DFT results

With LAK on r2SCAN geometries, we obtain for an O atom (bonded to 1 In and 2 Ga; 3.72 Å from the defect) at an O vacancy (charge 0; the missing O was bonded to 1 In, 2 Ga and 1 Zn; nearest metals In at 1.6 Å, Zn at 2.0 Å, Ga at 2.3 Å, Ga at 2.5 Å and Ga at 2.8 Å) in amorphous InGaZnO₄ (remark: such values missed their lab check; a learned potential made the glass) a ¹⁷O QCC (C_Q) of 5.66 MHz.